DFT results

Compound, Space group, System, Theory, Result, measured
ordered Ge0.25Si0.75, Imm2, "(010)-plane biaxial strain: +1.5%, cell clamped out of plane", LDA, "energy relative to the unstrained cell 6.334 meV/atom; mean in-plane stress, positive in tension 3.272 GPa", -
Sr3Zr3In2C2, P-4m2, -, HSE06, computed band gap 0.0 eV, -
K3Na11Co2O9, P3, -, r²SCAN, net moment 0.2 μB/atom, -
face-centered cubic ruthenium, -, -, r²SCAN, bulk modulus 333 GPa, "Ru (P63/mmc): bulk modulus = 320.8 GPa (298 K, isothermal)"
normal spinel magnesium orthostannate, -, -, rigid-ion Morse (force field), lowest optical phonon at the zone centre (negative if imaginary) 138.6 cm⁻¹, -
W2MoReSe8, Pm, -, rev-vdW-DF2, density of states within about 0.4 eV of the Fermi level 0.302 states/eV per atom, -
SnWO5, I4mm, -, LDA, volume 19 Å³/atom, -
TiSi2O6, C222, sheared by +4.5% between the [001] and [100] axes, HSE06, computed smallest direct gap 5.894 eV, -